Relaxed structures from a DFT study of P on N's site in Al7BN8 (Cm)

They can include metastable forms and reference structures, such as a clean host or a free molecule. Learned potentials proposed many of the starting structures, and made any amorphous part.

A periodic cell (Al105B15N119P), relaxed in r2SCAN with forces of up to 0.13 eV/Å left:
240
Lattice="9.7746 -9.1373 5.2844 -9.7746 -9.1373 -5.2844 4.8652 -9.1373 -10.5552" pbc="T T T"
Al -4.974 -16.511 -13.259
Al 0.064 -22.853 -13.129
N -1.746 -19.698 -13.088
N -1.746 -16.852 -13.087
Al 0.064 -13.698 -13.129
N 0.837 -21.333 -12.281
B -2.172 -18.275 -12.285
N 0.69 -18.275 -12.267
N -4.235 -15.153 -12.282
Al -2.386 -15.235 -12.267
N 0.837 -15.218 -12.281
N 2.986 -21.321 -10.674
N -1.806 -18.275 -10.652
N 2.986 -15.23 -10.675
N -1.918 -12.189 -10.676
Al -4.896 -15.237 -10.56
Al -0.024 -12.194 -10.557
N 3.123 -24.357 -10.538
Al 0.122 -21.314 -10.533
Al 0.062 -18.275 -10.534
N 3.142 -18.275 -10.523
N -1.76 -15.239 -10.535
Al 0.122 -15.237 -10.533
N 3.124 -12.194 -10.538
Al 4.872 -9.138 -10.538
N 5.49 -25.866 -9.684
Al 2.444 -10.704 -9.674
N 5.49 -10.684 -9.685
Al 2.482 -22.867 -9.644
N 5.494 -22.807 -9.636
N 0.637 -19.784 -9.622
Al 2.509 -19.771 -9.635
N 5.496 -19.821 -9.627
N 0.637 -16.766 -9.622
Al 2.509 -16.78 -9.634
N -4.279 -16.699 -9.565
Al -2.388 -16.734 -9.641
N 5.496 -16.729 -9.627
N -4.281 -13.735 -9.636
Al -2.402 -13.748 -9.645
N 0.601 -13.686 -9.635
Al 2.483 -13.683 -9.645
N 5.494 -13.744 -9.636
N 0.577 -10.69 -9.647
Al 4.801 -10.902 -7.975
Al 4.954 -22.792 -7.857
Al 0.075 -19.807 -7.851
Al 0.075 -16.744 -7.851
Al 4.954 -13.759 -7.856
Al -4.807 -13.694 -7.855
Al 0.06 -13.732 -7.857
Al -4.809 -10.67 -7.854
Al 0.076 -10.651 -7.855
N 3.029 -22.949 -7.802
N 7.924 -22.716 -7.791
N 7.925 -19.921 -7.789
Al 4.956 -19.775 -7.849
Al 9.839 -19.811 -7.843
N 3.044 -19.669 -7.79
N 3.044 -16.882 -7.79
Al 4.956 -16.776 -7.849
Al 9.84 -16.74 -7.843
N -1.843 -16.63 -7.793
N 7.925 -16.63 -7.789
N -1.852 -13.838 -7.8
N 7.924 -13.835 -7.791
N 3.029 -13.601 -7.802
N -6.726 -10.785 -7.797
N 2.943 -10.842 -7.825
N -1.843 -10.536 -7.798
N 2.943 -7.433 -7.825
N 0.657 -21.316 -6.986
Al 2.496 -21.311 -6.974
N 5.71 -21.293 -7.003
B 7.338 -21.316 -6.987
N 10.425 -21.323 -6.983
N 0.827 -18.275 -7.008
B 2.458 -18.275 -6.989
N 5.545 -18.275 -6.982
Al 7.382 -18.275 -6.973
N 10.587 -18.275 -7.003
N 5.71 -15.258 -7.003
N -4.056 -15.215 -6.987
B -2.428 -15.228 -6.988
N 0.658 -15.235 -6.987
Al 2.496 -15.24 -6.974
B 7.338 -15.235 -6.987
N 10.425 -15.228 -6.983
N 5.54 -12.261 -6.997
B -7.305 -12.186 -7.002
N -4.221 -12.183 -6.995
Al -2.381 -12.185 -6.984
N 0.795 -12.203 -7.01
B 2.412 -12.205 -7.003
Al 7.388 -12.178 -6.983
N -4.058 -9.137 -7.013
B -2.425 -9.137 -6.997
N 0.677 -9.138 -6.999
Al 2.533 -9.138 -6.981
P 5.675 -9.138 -7.025
N 2.985 -18.275 -5.39
N 12.738 -18.275 -5.383
N -1.897 -15.23 -5.391
N 7.856 -15.224 -5.391
N -6.775 -12.188 -5.401
N 2.972 -12.181 -5.402
N -1.883 -9.138 -5.407
N 2.972 -6.094 -5.402
N 3.139 -21.318 -5.25
Al 0.135 -18.275 -5.251
Al 4.884 -18.275 -5.266
Al 9.875 -18.275 -5.253
Al 0.001 -15.233 -5.271
N 3.139 -15.232 -5.25
Al 9.751 -15.219 -5.273
Al -4.874 -12.181 -5.277
N -1.748 -12.192 -5.259
Al 0.119 -12.195 -5.256
Al 4.878 -12.175 -5.275
N 8.015 -12.174 -5.251
Al -4.744 -9.138 -5.253
Al 0.014 -9.138 -5.284
Al 0.119 -6.081 -5.256
Al 5.016 -21.319 -5.246
N 8.006 -18.275 -5.248
Al 5.017 -15.231 -5.246
N -6.629 -9.138 -5.245
N 3.042 -9.138 -5.199
Al 4.872 -9.138 -5.004
N 0.621 -19.822 -4.352
Al 2.502 -19.829 -4.357
Al 7.38 -19.768 -4.356
Al -2.381 -16.785 -4.36
Al 7.381 -16.782 -4.356
N 0.62 -16.729 -4.352
Al 2.502 -16.721 -4.357
N 10.352 -16.724 -4.362
Al 12.219 -16.709 -4.389
Al -2.384 -13.674 -4.363
N 0.623 -13.734 -4.36
Al 2.504 -13.74 -4.363
N 5.494 -13.678 -4.351
Al 7.372 -13.665 -4.362
N 10.376 -13.727 -4.351
N -4.233 -10.685 -4.372
Al -2.36 -10.691 -4.376
Al 7.387 -10.68 -4.357
Al -7.26 -10.637 -4.358
N 0.589 -10.647 -4.351
Al -7.26 -7.639 -4.358
N -4.234 -7.59 -4.372
Al -2.36 -7.585 -4.377
N 0.589 -7.629 -4.352
N 0.623 -4.542 -4.36
Al 2.504 -4.535 -4.363
N 5.5 -19.772 -4.347
N 5.5 -16.778 -4.347
N -4.263 -13.675 -4.348
Al 2.457 -10.652 -4.341
N 5.496 -10.714 -4.28
Al 2.457 -7.624 -4.341
Al 0.084 -16.765 -2.574
Al 9.851 -16.762 -2.571
Al 4.966 -16.742 -2.569
Al 0.087 -13.689 -2.588
Al 4.968 -13.717 -2.571
Al 9.834 -13.681 -2.573
Al -4.724 -10.663 -2.587
Al 0.077 -10.675 -2.571
Al -4.724 -7.613 -2.587
Al 0.077 -7.601 -2.572
Al 0.087 -4.587 -2.588
N -1.835 -16.877 -2.515
N 7.931 -16.877 -2.514
N 3.048 -16.628 -2.512
N 3.052 -13.829 -2.517
N -1.827 -13.582 -2.522
N 7.922 -13.574 -2.516
N -1.831 -10.789 -2.519
N 7.932 -10.783 -2.508
Al 4.962 -10.67 -2.517
N 3.042 -10.538 -2.504
N 3.042 -7.737 -2.504
Al 4.962 -7.604 -2.517
N -1.831 -7.487 -2.52
N -1.827 -4.694 -2.523
N 3.052 -4.447 -2.517
N 0.839 -15.218 -1.756
N 0.839 -3.057 -1.756
N 0.667 -18.275 -1.705
Al 2.508 -18.275 -1.689
Al -2.375 -15.224 -1.709
B 2.469 -15.227 -1.718
N 5.554 -15.229 -1.711
Al 7.393 -15.227 -1.7
N 10.569 -15.21 -1.726
B 12.186 -15.208 -1.718
B -2.408 -12.191 -1.712
N 0.673 -12.183 -1.713
Al 2.512 -12.188 -1.691
N 5.718 -12.197 -1.702
B 7.346 -12.185 -1.704
Al -2.345 -9.138 -1.698
N 0.829 -9.138 -1.732
B 2.459 -9.138 -1.707
N 5.549 -9.137 -1.687
Al 7.394 -9.138 -1.689
B -2.409 -6.085 -1.713
N 0.673 -6.093 -1.713
Al 2.512 -6.087 -1.691
Al -2.375 -3.052 -1.709
N 3 -15.226 -0.117
N 7.877 -12.182 -0.107
N 2.99 -9.138 -0.108
Al 0.14 -15.195 -0.019
Al 4.9 -15.232 0.007
N 8.026 -15.221 0.025
Al 0.014 -12.176 0.002
N 3.15 -12.183 0.034
Al 5.026 -12.191 0.047
Al 9.775 -12.18 0.014
Al 0.151 -9.138 0.03
Al 4.89 -9.138 0.027
N 8.032 -9.138 0.036
Al 0.014 -6.1 0.001
N 3.15 -6.093 0.034
Al 5.026 -6.085 0.047
Al 0.14 -3.08 -0.019
Al 2.513 -13.676 0.92
N 5.512 -13.738 0.936
Al 7.391 -13.738 0.921
Al 2.511 -10.694 0.924
N 5.512 -10.637 0.936
Al 7.393 -10.628 0.924
Al 2.511 -7.582 0.924
N 5.512 -7.638 0.936
Al 2.513 -4.6 0.92
Al 9.859 -10.648 2.711
N 7.939 -10.536 2.769
B 7.353 -9.138 3.568

A periodic cell (Al105B15N119P, charge +4), relaxed in r2SCAN with forces of up to 0.14 eV/Å left:
240
Lattice="9.7746 -9.1373 5.2844 -9.7746 -9.1373 -5.2844 4.8652 -9.1373 -10.5552" pbc="T T T"
N -4.216 -16.896 -14.707
Al 0.001 -13.735 -13.165
Al 0.074 -22.861 -13.11
N -1.799 -19.645 -13.053
N -1.77 -17.018 -13.036
N 0.835 -21.336 -12.263
B -1.882 -18.328 -12.277
Al -2.404 -15.441 -12.25
N 0.811 -15.214 -12.283
N -4.241 -15.001 -12.262
N 0.677 -18.29 -12.25
N -1.871 -18.262 -10.734
N 2.963 -15.227 -10.677
N 2.984 -21.339 -10.625
N -1.769 -15.197 -10.552
Al -4.916 -15.119 -10.562
Al -0.011 -12.153 -10.557
N 3.106 -12.201 -10.557
N -1.906 -12.035 -10.638
Al 0.097 -21.302 -10.53
Al 4.88 -21.336 -10.503
Al 0.064 -18.264 -10.516
N 3.135 -18.275 -10.51
Al 0.119 -15.205 -10.532
Al 4.864 -15.236 -10.548
N 3.232 -24.387 -10.352
N -4.281 -16.634 -9.665
Al -2.408 -13.689 -9.651
Al 2.428 -10.728 -9.69
N 5.537 -10.731 -9.724
N 5.536 -22.858 -9.557
Al 2.396 -22.841 -9.634
N 0.614 -19.773 -9.618
Al 2.495 -19.763 -9.626
N 5.503 -19.829 -9.599
N 0.603 -16.751 -9.628
Al 2.493 -16.771 -9.632
Al -2.383 -16.676 -9.635
N 5.489 -16.721 -9.62
N -4.285 -13.661 -9.625
N 0.58 -13.652 -9.639
Al 2.47 -13.681 -9.645
N 5.488 -13.742 -9.634
N 0.575 -10.656 -9.636
Al 4.106 -24.338 -8.095
Al 4.77 -10.808 -8.065
N 7.892 -23.099 -8.005
N 3.319 -7.814 -7.993
Al 0.035 -13.706 -7.854
Al 4.939 -13.679 -7.861
P 4.943 -8.469 -7.893
Al 6.07 -22.592 -7.789
Al 0.056 -19.778 -7.845
Al 9.862 -19.777 -7.833
N 3.042 -19.658 -7.793
Al 4.929 -19.67 -7.85
N 3.021 -16.859 -7.79
Al 0.063 -16.718 -7.848
Al 4.935 -16.7 -7.848
Al 9.86 -16.714 -7.838
N -1.856 -16.611 -7.81
N 7.937 -16.546 -7.789
N -1.875 -13.799 -7.816
N 7.924 -13.793 -7.782
Al -4.808 -13.662 -7.835
N 3.019 -13.583 -7.805
N 2.921 -10.884 -7.832
N -6.739 -10.78 -7.801
Al -4.828 -10.645 -7.827
Al 0.063 -10.638 -7.843
N 2.839 -23.035 -7.728
N 7.938 -19.798 -7.704
N -1.845 -10.491 -7.747
N 0.647 -21.292 -6.981
Al 2.49 -21.255 -6.96
N 10.363 -21.344 -7.011
N 0.812 -18.251 -7.009
N 10.592 -18.256 -6.983
B 2.434 -18.227 -6.974
N 5.536 -18.186 -6.972
N -4.07 -15.205 -7.009
B -2.449 -15.205 -6.987
N 0.639 -15.206 -6.991
Al 2.476 -15.214 -6.976
N 5.703 -15.176 -7.003
B 7.332 -15.174 -6.989
B -7.31 -12.18 -7
N -4.221 -12.154 -6.979
Al -2.384 -12.167 -6.959
N 0.782 -12.185 -7.004
B 2.401 -12.209 -7.025
Al 7.37 -12.16 -6.973
N 5.524 -12.105 -7.031
Al 2.475 -9.234 -7.003
N -4.059 -9.109 -7.005
B -2.436 -9.128 -6.964
N 0.662 -9.103 -6.992
N 5.828 -21.041 -6.881
Al 7.368 -18.111 -6.939
N 10.465 -15.222 -6.931
B 7.291 -20.728 -6.684
N 12.766 -18.329 -5.433
N 2.969 -18.248 -5.402
N -1.911 -15.214 -5.402
N 7.853 -15.186 -5.381
N -6.76 -12.199 -5.399
N 2.961 -12.157 -5.402
N -1.909 -9.126 -5.385
N 2.905 -6.002 -5.394
Al 0.112 -18.255 -5.254
Al 4.867 -18.214 -5.258
Al -0.012 -15.21 -5.273
N 3.123 -15.206 -5.257
Al 4.994 -15.182 -5.251
Al -4.867 -12.195 -5.264
N 8.002 -12.151 -5.254
Al 4.854 -12.124 -5.306
N -6.61 -9.171 -5.267
Al -4.73 -9.151 -5.256
Al -0.017 -9.128 -5.267
N 3.104 -9.095 -5.286
N 3.124 -21.288 -5.244
Al 4.983 -21.243 -5.187
N 8.003 -18.199 -5.216
Al 9.866 -18.245 -5.237
Al 9.737 -15.22 -5.249
N -1.749 -12.186 -5.233
Al 0.121 -12.184 -5.24
Al 4.94 -9.011 -5.215
Al 0.027 -6.072 -5.173
N 0.601 -19.801 -4.355
Al 2.479 -19.786 -4.356
Al -2.388 -16.763 -4.359
Al 12.256 -16.845 -4.441
N 0.601 -16.711 -4.357
Al 2.48 -16.697 -4.379
Al 2.491 -13.72 -4.367
N 5.476 -13.614 -4.373
Al 7.351 -13.635 -4.363
Al -7.237 -10.664 -4.395
N -4.248 -10.69 -4.351
Al -2.366 -10.695 -4.354
Al 7.377 -10.665 -4.374
Al 2.474 -10.616 -4.366
N 5.492 -10.584 -4.428
N -4.281 -7.593 -4.355
Al -2.393 -7.582 -4.357
Al 2.438 -7.612 -4.361
N 5.486 -19.699 -4.312
Al 7.361 -19.646 -4.261
N 5.488 -16.722 -4.346
Al 7.354 -16.715 -4.332
N 10.415 -16.707 -4.312
N -4.256 -13.682 -4.328
Al -2.378 -13.676 -4.34
N 0.61 -13.724 -4.333
N 10.328 -13.718 -4.336
N 0.601 -10.622 -4.347
Al -7.155 -7.707 -4.333
N 0.577 -7.624 -4.346
N 0.582 -4.516 -4.344
Al 2.453 -4.449 -4.287
Al 0.071 -16.776 -2.589
Al 4.954 -16.723 -2.578
Al 0.094 -13.696 -2.558
Al 4.946 -13.69 -2.591
Al 9.771 -13.628 -2.569
Al -4.704 -10.681 -2.577
Al 0.084 -10.682 -2.556
Al 4.953 -10.603 -2.601
Al -4.69 -7.618 -2.566
Al 0.065 -7.606 -2.557
Al 4.949 -7.583 -2.571
Al 0.047 -4.579 -2.571
N -1.836 -16.867 -2.492
N 7.931 -16.826 -2.501
Al 9.821 -16.735 -2.547
N 3.037 -16.634 -2.544
N 3.032 -13.833 -2.515
N -1.821 -13.592 -2.467
N 7.885 -13.539 -2.514
N -1.834 -10.806 -2.496
N 7.911 -10.75 -2.533
N 3.038 -10.515 -2.534
N 3.035 -7.714 -2.542
N -1.855 -7.496 -2.514
N -1.865 -4.7 -2.525
N 3.047 -4.424 -2.498
B 2.487 -15.285 -1.768
N 5.691 -12.14 -1.76
N 0.83 -3.054 -1.764
N 0.668 -18.268 -1.704
Al 2.509 -18.275 -1.707
N 0.836 -15.262 -1.723
N 5.535 -15.203 -1.73
Al 7.366 -15.195 -1.693
B -2.405 -12.2 -1.702
N 0.669 -12.192 -1.67
Al 2.509 -12.164 -1.71
B 7.313 -12.156 -1.728
Al -2.341 -9.149 -1.684
N 0.826 -9.138 -1.723
B 2.447 -9.13 -1.717
N 5.535 -9.101 -1.724
Al 7.377 -9.109 -1.695
B -2.428 -6.074 -1.71
N 0.653 -6.086 -1.713
Al 2.496 -6.078 -1.692
Al -2.416 -3.063 -1.724
Al -2.332 -15.229 -1.645
N 10.509 -15.163 -1.642
B 11.925 -14.812 -1.408
N 2.985 -15.331 -0.19
N 7.835 -12.162 -0.12
N 2.981 -9.126 -0.113
Al 0.275 -15.268 0.03
Al 4.913 -15.244 -0.017
N 7.963 -15.21 0.045
N 3.145 -12.167 0.028
Al 5.029 -12.152 0.01
Al 9.735 -12.153 0.017
Al 0.152 -9.136 0.04
Al 4.881 -9.109 0.002
N 8.011 -9.118 0.03
N 3.147 -6.083 0.025
Al 5.022 -6.078 0.039
Al 0.129 -3.11 -0.039
Al 0.017 -0.085 -0.007
Al 2.632 -13.772 0.735
N 5.464 -13.721 0.9
Al 7.343 -13.714 0.922
Al 2.515 -10.671 0.934
N 5.477 -10.611 0.933
Al 7.366 -10.606 0.911
Al 2.506 -7.56 0.92
N 5.508 -7.625 0.938
Al 2.509 -4.599 0.92
Al 9.841 -10.649 2.704
N 7.911 -10.539 2.754
B 7.356 -9.161 3.553

A periodic cell (Al105B15N119P, charge -2), relaxed in r2SCAN:
240
Lattice="9.7746 -9.1373 5.2844 -9.7746 -9.1373 -5.2844 4.8652 -9.1373 -10.5552" pbc="T T T"
Al -4.907 -18.262 -15.828
Al -4.984 -16.501 -13.255
Al 0.056 -22.85 -13.151
N -1.741 -19.679 -13.081
N -1.74 -16.839 -13.086
Al 0.073 -13.699 -13.134
N 0.83 -21.329 -12.297
B -2.168 -18.268 -12.276
N 0.698 -18.271 -12.275
Al -2.403 -15.229 -12.258
N 0.851 -15.215 -12.286
N -4.248 -15.147 -12.266
N 2.981 -21.314 -10.702
N -1.792 -18.268 -10.658
N 3.007 -15.226 -10.686
N -1.907 -12.187 -10.681
N 3.117 -24.352 -10.568
Al -0.017 -12.193 -10.566
Al 0.113 -21.306 -10.549
Al 0.072 -18.269 -10.54
N 3.136 -18.281 -10.52
Al -4.971 -15.23 -10.516
N -1.752 -15.235 -10.535
Al 0.125 -15.233 -10.539
N 3.118 -12.181 -10.538
N 5.488 -25.855 -9.686
Al 2.474 -22.855 -9.68
Al 2.497 -13.683 -9.656
N 5.496 -13.735 -9.653
N 0.575 -10.684 -9.655
Al 2.442 -10.692 -9.674
N 5.479 -10.663 -9.68
N 5.499 -22.812 -9.641
N 0.636 -19.784 -9.629
Al 2.508 -19.777 -9.632
N 5.485 -19.838 -9.619
N 0.651 -16.76 -9.629
Al 2.524 -16.772 -9.644
N -4.266 -16.711 -9.577
Al -2.397 -16.729 -9.643
N 5.498 -16.731 -9.643
N -4.269 -13.716 -9.647
Al -2.411 -13.746 -9.647
N 0.616 -13.684 -9.644
Al 4.796 -10.886 -7.972
N 3.027 -22.914 -7.878
Al 4.943 -22.794 -7.858
Al 0.073 -19.807 -7.856
Al 9.842 -19.814 -7.861
Al 4.963 -16.774 -7.867
Al 0.079 -16.742 -7.861
Al 9.83 -16.737 -7.867
Al 4.962 -13.753 -7.876
Al -4.904 -13.743 -7.885
Al 0.065 -13.729 -7.867
Al -4.82 -10.675 -7.86
Al 0.071 -10.645 -7.86
N 2.932 -7.452 -7.895
N 7.931 -22.72 -7.792
N 7.927 -19.932 -7.784
Al 4.948 -19.783 -7.844
N 3.039 -19.675 -7.781
N 3.051 -16.879 -7.798
N -1.827 -16.628 -7.804
N 7.917 -16.621 -7.813
N -1.836 -13.836 -7.812
N 7.918 -13.835 -7.816
N 3.038 -13.599 -7.813
N 2.938 -10.831 -7.821
N -6.729 -10.698 -7.795
N -1.847 -10.54 -7.808
N 0.653 -21.319 -6.999
Al 2.495 -21.337 -6.959
N 5.711 -21.294 -7.003
B 7.34 -21.316 -6.982
N 10.435 -21.321 -6.993
N 0.83 -18.274 -7.018
B 2.46 -18.286 -6.992
N 5.543 -18.274 -6.994
Al 7.38 -18.272 -6.995
N 10.578 -18.274 -7.022
N 5.707 -15.254 -7.019
N -4.022 -15.213 -6.985
B -2.431 -15.225 -7
N 0.667 -15.232 -6.996
Al 2.504 -15.237 -6.987
B 7.335 -15.231 -7.014
N 10.417 -15.225 -7.004
N 5.539 -12.256 -7.008
N -4.236 -12.202 -7.018
Al -2.402 -12.198 -7.002
N 0.799 -12.198 -7.021
B 2.413 -12.184 -7.009
Al 7.387 -12.174 -7.004
B -7.311 -12.117 -6.981
N -4.055 -9.137 -7.019
B -2.422 -9.139 -7.006
N 0.675 -9.133 -7.011
Al 2.533 -9.105 -6.964
P 5.675 -9.127 -7.019
N 2.932 -6.092 -5.625
N 2.983 -18.284 -5.398
N 12.733 -18.274 -5.409
N -1.883 -15.227 -5.391
N 7.849 -15.22 -5.406
N 2.971 -12.166 -5.409
N -1.867 -9.134 -5.421
Al 0.135 -18.276 -5.262
Al 4.881 -18.279 -5.276
N 7.998 -18.276 -5.264
Al 9.866 -18.278 -5.274
Al 0.007 -15.23 -5.279
N 3.139 -15.229 -5.261
Al 5.016 -15.228 -5.261
Al 9.743 -15.217 -5.293
Al -4.886 -12.174 -5.298
N -1.747 -12.192 -5.277
Al 0.122 -12.19 -5.267
Al 4.875 -12.165 -5.285
N 8.006 -12.167 -5.267
N -6.782 -12.13 -5.35
Al -4.741 -9.132 -5.259
Al 0.044 -9.12 -5.28
Al 0.161 -6.08 -5.273
N 3.127 -21.363 -5.23
Al 4.997 -21.325 -5.246
N -6.629 -9.115 -5.239
N 3.027 -9.088 -5.176
Al 4.854 -9.126 -5.001
N 0.618 -19.815 -4.358
N 5.496 -19.769 -4.356
Al 7.373 -19.772 -4.365
Al -2.387 -16.781 -4.382
N 5.494 -16.775 -4.359
Al 7.375 -16.782 -4.371
N 0.627 -16.728 -4.362
Al 2.506 -16.725 -4.365
N 10.341 -16.725 -4.393
Al 12.21 -16.712 -4.427
N -4.267 -13.672 -4.364
Al -2.39 -13.673 -4.383
N 0.629 -13.729 -4.37
Al 2.508 -13.73 -4.373
N 5.489 -13.674 -4.365
Al 7.368 -13.658 -4.377
N 10.364 -13.722 -4.378
N -4.226 -10.68 -4.385
Al -2.353 -10.686 -4.396
Al 7.38 -10.668 -4.368
N 0.588 -10.649 -4.355
Al -7.262 -7.623 -4.352
N -4.216 -7.587 -4.377
Al -2.333 -7.581 -4.382
N 0.611 -7.62 -4.356
N 0.642 -4.548 -4.365
Al 2.504 -19.857 -4.347
N 5.492 -10.711 -4.29
Al -7.267 -10.608 -4.341
Al 2.46 -10.621 -4.331
Al 2.528 -7.476 -4.256
Al 2.566 -4.679 -4.279
Al 0.077 -16.755 -2.588
Al 9.845 -16.765 -2.595
Al 4.97 -16.742 -2.576
Al 0.08 -13.692 -2.601
Al 4.971 -13.715 -2.579
Al 9.83 -13.678 -2.595
Al -4.72 -10.655 -2.602
Al 0.071 -10.689 -2.575
Al -4.716 -7.606 -2.593
Al 0.12 -7.607 -2.576
Al 4.864 -7.55 -2.55
Al 0.13 -4.575 -2.591
N -1.842 -16.873 -2.537
N 7.927 -16.878 -2.534
N 3.052 -16.605 -2.518
N 3.054 -13.845 -2.523
N -1.833 -13.58 -2.543
N 7.916 -13.567 -2.533
N -1.839 -10.793 -2.536
N 7.931 -10.777 -2.523
Al 4.952 -10.664 -2.523
N 3.041 -10.614 -2.503
N -1.813 -7.487 -2.523
N -1.809 -4.689 -2.526
N 2.988 -7.957 -2.393
N 2.995 -4.216 -2.407
Al 2.587 -6.08 -1.893
N 0.838 -15.216 -1.766
N 10.541 -15.212 -1.782
B 12.18 -15.222 -1.787
N 0.661 -18.251 -1.708
Al 2.505 -18.237 -1.687
Al -2.383 -15.221 -1.735
B 2.479 -15.224 -1.737
N 5.562 -15.228 -1.721
Al 7.405 -15.227 -1.71
B -2.413 -12.182 -1.73
N 0.667 -12.201 -1.715
Al 2.508 -12.219 -1.69
N 5.723 -12.196 -1.711
B 7.352 -12.19 -1.717
N 0.797 -9.182 -1.718
B 2.457 -9.195 -1.685
Al -2.331 -9.135 -1.705
N 5.532 -9.115 -1.712
Al 7.372 -9.123 -1.71
B -2.387 -6.081 -1.722
N 0.705 -6.089 -1.735
Al -2.361 -3.048 -1.719
N 0.803 -3.005 -1.744
N 3.01 -15.225 -0.121
N 7.892 -12.185 -0.118
N 2.983 -9.184 -0.057
Al 0.135 -15.192 -0.028
Al 4.913 -15.231 0.002
N 8.046 -15.221 0.009
Al 0.009 -12.184 -0.003
N 3.151 -12.201 0.037
Al 5.029 -12.195 0.039
Al 9.803 -12.194 0.016
Al 0.148 -9.151 0.03
Al 4.879 -9.139 0.006
N 8.03 -9.134 0.016
Al 0.048 -6.097 -0.032
N 3.148 -6.088 -0.041
Al 5.015 -6.082 0.017
Al 0.136 -3.061 -0.019
Al 2.515 -13.687 0.924
N 5.529 -13.739 0.931
Al 7.417 -13.742 0.916
Al 2.505 -10.716 0.938
N 5.518 -10.64 0.92
Al 7.399 -10.629 0.902
Al 2.517 -7.575 0.87
N 5.507 -7.636 0.92
Al 2.519 -4.598 0.866
Al 9.853 -10.625 2.705
N 7.931 -10.523 2.753
B 7.348 -9.141 3.546
